NH2/NH-terminated amorphous Si3N4 (4.3 NH2/nm², 4.3 NH/nm²), (cyclopentadienyl)tris(dimethylamido)hafnium adsorbed on a full inhibitor layer of CF3COOH (bound by CF3COOH + NH2* → C2O2F3* + NH3; 3.4 per nm²), in-plane cell area 1.16 nm² / ωB97M-V//r²SCAN+rVV10 (remark: not checked against measurements; one patch of a glass that a learned potential made; the slab has a lower form) / molecular adsorption energy (negative if bound): -0.90 eV
(0001) face of bare ruthenium, ordered monolayer of the thiol C11H22S (R-SH → RS* + ½ H2, R = undec-10-enyl), grafting density 4.54 molecules/nm², 2 per simulation cell / BEEF-vdW on rev-vdW-DF2 geometries (remark: not checked against measurements) / energy of reaction per attached molecule starting from the unfunctionalised substrate and the gas (negative if downhill): -2.31 eV / work function of the surface without the monolayer: 5.23 eV
ordered Hf0.5Zr0.5O2 (space group Pc), F-H pair (F_O–H_i), polar orthorhombic phase, Hf and Zr in alternate (001) planes, charge +1, spin 1/2, on the O site with 1 Hf and 2 Zr at a mean 2.11 Å, about C1 symmetry, nucleus: F with 2 Zr at 2.20 to 2.30 Å, 1 Hf at 2.25 Å and 1 O at 2.46 Å, part of the defect, 2.2 Å from the atom with the most spin / HSE06 (remark: this charge is never the stable one; in a test radical the isotropic part was over 25% off the all-electron value) / Fermi contact hyperfine constant for ¹⁹F: -3.71 MHz / axial component b of the fluorine-19 hyperfine interaction (A∥ = a_iso + 2b): 7.60 MHz
gas-phase silylation TS for In(CH3)3 + SiH4 → In(SiH3)(CH3)2 + CH4, reaction path with 2S+1 = 1 / ωB97X-D3(BJ) / forming H–C bond length: 1.56 angstrom / Mayer bond order (MBO) of the H–C bond being formed: 0.35
Ni3Si (space group Pm-3m), Si on Ni's site paired with interstitial Ni, lowest such form found / r2SCAN / defect relaxation volume (128-site supercell): 20.1 Å3 / Q_Bader(Si), antisite: 0.79 e / Bader charge of the Ni interstitial: -1.07 e
clean Si(100)-p(2×2) asymmetric-dimer surface after addition of 13.5 F/nm², one impact of a neutral 50 eV Ar atom, incident at 75° from the normal, on a line that passes 1.42 Å from F 0.9 Å above the top and 1.69 Å from F 0.3 Å above the top, slab at 0 K, depths below the host's highest atom, negative above it / r²SCAN molecular dynamics (remark: one trajectory, not a mean) / slab kinetic energy at 0.8 fs: 0.00 eV / slab kinetic energy at 5 fs: 0.00 eV / slab kinetic energy at 9.2 fs: 0.00 eV / slab kinetic energy at 13.4 fs: 0.00 eV / slab kinetic energy at 17.6 fs: 0.02 eV / slab kinetic energy at 21.8 fs: 0.11 eV
amorphous sp²-bonded BN, one H2 molecule, at one cell's bottleneck, centred 1.6 Å from the nearest atom of the undisturbed glass, closest contact H to N 1.50 Å / r²SCAN on r²SCAN+rVV10 geometries (remark: not checked against measurements; the glass is a bond-switching model; for the intact gas, which may also react with the glass; the gas reacts beyond the saddle) / permeation energy barrier ΔE_perm (top of the easiest pathway through the glass, with the free gas as zero): 2.31 eV / migration energy E_m (deepest site to the peak of the lowest-barrier path across the glass): 2.36 eV
InGaZnO4 in the amorphous state, O atom (bonded to 1 In and 2 Zn at 1.87 to 2.06 Å), melt-quench model no. 8, without defects / HSE06 on r²SCAN geometries (remark: such values missed their lab check; a learned potential made the glass) / ¹⁷O quadrupole coupling C_Q (eQV_zz/h): 5.33 MHz
OH-terminated m-HfO2(-111) (terminal OH: 2.3 nm⁻², bridging OH: 2.3 nm⁻²), C atom (in C12H15HfO; bonded to 3 C and Hf; one of 2 alike) of the adsorbed product of the step O-Hf(MeCp)2(OMe)* + H2O → O-Hf(MeCp)2(OH)* + MeOH (earlier: Hf(MeCp)2Me(OMe) binds at O-H and loses Me as CH4), at a coverage of 0.76/nm² / r²SCAN+rVV10 (remark: the product may have lower forms) / minimum bond distance r_min(C–C): 1.41 angstrom / longest C–C bond length: 1.49 angstrom / C-Hf bond distance: 2.56 angstrom / height above the topmost non-hydrogen atom of the adsorbate-free surface: 2.6 angstrom
gas-phase reaction Al(N(CH3)2)2(iPr-amd) → AlH(N(CH3)2)(iPr-amd) + CH3NCH2, iPr-amd: N,N'-diisopropylacetamidinate / RPBE//PBE0-D3(BJ) (remark: not checked against measurements) / enthalpy change for the reaction at 298 K: 111.4 kJ/mol
beryllium- and tin-codoped wurtzite GaN, with 16.7% and 16.7% of cation sites occupied, respectively, zero external stress, random alloy modelled by one Ga32Be8Sn8N48 SQS / r2SCAN (remark: not checked against measurements) / static dielectric constant in the c-plane, strain-clamped: 10.76 / static dielectric tensor component ε_33 at fixed strain: 12.02
amorphous porous organosilicate (SiCOH) with a 2:3 molar ratio of methyl groups to silicon (Si27C18O45H54 structural model), one CO molecule, at the transition state in the bottleneck of one simulation cell, centered 2.83 Å from the nearest atom of the unperturbed glass, shortest contact C···H 2.77 Å / r²SCAN+rVV10 (remark: the glass is a bond-switching model; the top is approximate, as no saddle converged) / highest harmonic frequency of the guest (host atoms fixed): 2190 cm^-1 / 2nd highest harmonic frequency of the guest (host atoms fixed): 90 cm^-1 / 3rd highest harmonic eigenfrequency of the guest with the glass immobilised: 40 cm^-1 / harmonic wavenumber ν̃ of the 4th highest guest mode in a rigid glass matrix: 40 cm^-1 / harmonic wavenumber ν̃ of the 5th highest guest mode in a rigid glass matrix: 40 cm^-1
amorphous oxide of In and Ga in the atomic ratio 1:1, In atom (bonded to 6 O; 2.71 Å from the defect) at interstitial H (charge -1; as a hydroxyl; nearest metals Ga at 2.3 Å, In at 2.5 Å, In at 2.7 Å, In at 2.7 Å and In at 2.9 Å) / HSE06 on r²SCAN geometries (remark: such values missed their lab check, which had only other elements; a learned potential made the glass; metals trap two of the electrons, and in HSE06 such forms are almost never as stable as charge +1) / ¹¹⁵In quadrupole coupling C_Q (eQV_zz/h): -247 MHz
a-Al2O3 slab with 7.2 surface OH per nm², reaction O-H* + SiPh(OMe)3 → O-SiPh(OMe)2* + MeOH (SiPh(OMe)3 = trimethoxy(phenyl)silane), lateral cell area 2.22 nm², under 10 Pa of gas / transition-state theory on optB88-vdW//r²SCAN+rVV10 (remark: r2SCAN+rVV10 missed its lab check on sticking probabilities; a higher saddle may lie on the way; a lower path may exist; an unconfirmed saddle; one patch of a glass that a learned potential made; the saddle may be that of another motion; the slab has a lower form; with estimated vibrations) / base-10 logarithm of the per-site net rate in s⁻¹ at 150 °C, assuming no competing reactions: 4.3 / base-10 logarithm of the per-site net rate in s⁻¹ at 250 °C, assuming no competing reactions: 4.2 / base-10 logarithm of the per-site net rate in s⁻¹ at 350 °C, assuming no competing reactions: 4.2 / base-10 logarithm of the per-site net rate in s⁻¹ at 450 °C, assuming no competing reactions: 4.1
neutral O atom interacting with a neutral S atom in vacuum, zero of energy at infinitely separated atoms, lowest electronic state obtained / scalar-relativistic r²SCAN (remark: not checked against measurements) / interatomic potential energy U(r) at r = 0.8 Å: 65.99 eV / interatomic potential energy U(r) at r = 0.9 Å: 32.69 eV / interatomic potential energy U(r) at r = 1 Å: 13.99 eV / interatomic potential energy U(r) at r = 1.1 Å: 3.708 eV / interatomic potential energy U(r) at r = 1.2 Å: -1.744 eV / interatomic potential energy U(r) at r = 1.3 Å: -4.432 eV
Rh1 Sn1 Zr1 (space group P-62m), relaxed using the r2SCAN functional / r²SCAN+SOC + Boltzmann transport with a constant mean free path (remark: the same calculation in r2SCAN missed its lab check; so anisotropic that a polycrystal's value can lie far from the mean) / weak-field ordinary Hall coefficient at 295 K with the magnetic field along the a axis: 15.7 ×10⁻¹⁰ m³/C / 295 K low-field ordinary Hall coefficient (B along c, electrons negative, holes positive): 38.6 ×10⁻¹⁰ m³/C / ordinary Hall effect (OHE) coefficient averaged over orientations at 295 K (weak field, negative for electrons): 23.3 ×10⁻¹⁰ m³/C
atomic H adsorbed on Co/Si-terminated CoSi(100) / r²SCAN+rVV10//rev-vdW-DF2 (remark: the same calculation in rev-vdW-DF2 missed its lab check; the slab's lower magnetic state isn't used) / H2(g)-referenced formation energy: -0.29 eV
amorphous oxide of In and Ga in the atomic ratio 1:2, O atom (bonded to 1 In and 2 Ga; 3.11 Å from the defect) at an O vacancy holding one H (charge -1; as H on metal; the missing O was bonded to 1 In and 3 Ga; nearest metals In at 2.0 Å, Ga at 2.1 Å, Ga at 2.2 Å, Ga at 2.4 Å and Ga at 3.2 Å) / LAK on r²SCAN geometries (remark: such values missed their lab check; a learned potential made the glass; metals trap two of the electrons, and in HSE06 such forms are almost never as stable as charge +1) / ¹⁷O quadrupole coupling C_Q (eQV_zz/h): 4.24 MHz
Si0.5Ge0.5(100)-(2×1) surface, each dimer atom capped by one H, etch step (*Ge)2(*GeH)SiH + H2O(g) → (*Ge)2SiH(OH) + *GeH2 (H2O breaking the Si-Ge dimer bond), starting geometry around one Si atom: Si-H bond of 1.49 Å, Si-Ge bonds of 2.38, 2.39 and 2.44 Å, in a cell of 1.22 nm² / transition-state theory on HSE06-D3(BJ)//r²SCAN+rVV10 (remark: r2SCAN+rVV10 missed its lab check on barriers; one random arrangement of the alloy) / log10 of the reaction rate per free site (s⁻¹) from the gas at 1 Torr and 25 °C: -15.0 / log10 of the reaction rate per free site (s⁻¹) from the gas at 1 Torr and 250 °C: -7.4 / log10 of the reaction rate per free site (s⁻¹) from the gas at 1 Torr and 600 °C: -3.2 / common logarithm of the elementary-step rate constant in s⁻¹ at 25 °C, referenced to the adsorbed state: -7.9
Al1 Cu1 (space group C2/m), Al-on-Cu antisite defect, Cu sublattice 4i, first neighbor Al, first-neighbor distance 2.38 Å, cell choice β = 125° / r2SCAN / defect relaxation volume (240-site supercell): 6.7 Å3 / distance from the point-defect atom to the closest copper atom: 2.46 angstrom / displacement of the Al defect atom from its site center: 0.10 angstrom
a-Ta2O5 slab with 4.7 surface OH per nm², reaction C3H9Si* + H2O → C3H10OSi + H* at a full inhibitor layer of (dimethylamino)trimethylsilane (bound by SiMe3(NMe2) + H* → SiC3H9* + C2H7N; 3.9 per nm²), in-plane cell area 1.27 nm² / optB88-vdW//r²SCAN+rVV10 (remark: r2SCAN+rVV10 missed its lab check on layers' densities and losses; a higher saddle may lie on the way; one patch of a glass that a learned potential made; the slab has a lower form) / activation barrier relative to the adsorbed state: 1.78 eV / transition-state energy referenced to the reactants at infinite separation: 1.04 eV
an O vacancy in a stack of orthorhombic Hf0.5Zr0.5O2 between TiN(111) electrodes with 5.6 more O per nm², 4.0 Å from the electrode's outer plane at interface 2, in the orthorhombic Hf0.5Zr0.5O2, at a site bonded to 2 Hf + 2 Zr, 6.3×10¹³ per cm² / r2SCAN (remark: one site in one model; the oxide holds a little charge at the Fermi level; only its sign was checked against measurements) / change in electron barrier height, ΔΦ_B,n (positive = higher EWF): 0.01 eV
a free-standing (101) film of 5 cation layers cut from tetragonal (P42/nmc) ZrO2, indexed on a 3.6 × 3.6 × 5.2 Å cell, at +1.5% biaxial strain, bare / LDA on r²SCAN+rVV10 geometries (remark: not checked against measurements) / energy of the corresponding bulk at the same strain with respect to unstrained monoclinic (P21/c) bulk: 81.6 meV per cation
a-Al2O3 on a-In3GaZn2O8, In atom (bonded to 5 O at 2.06 to 2.27 Å; 3.3 Å from the defect's centre; 6.6 Å into the amorphous In3GaZn2O8 from the interface) at an O vacancy with added 2 H (charge +2; 6.0 Å into the amorphous In3GaZn2O8 from the interface) in a stack / r²SCAN ΔSCF on HSE06 geometries (remark: atoms' shifts narrowly missed their lab check; one small model of the interface; includes a wider rearrangement of the stack; the passivant doesn't stay bonded at the defect) / In 3d BE shift vs. the same atom without the defect: 1.21 eV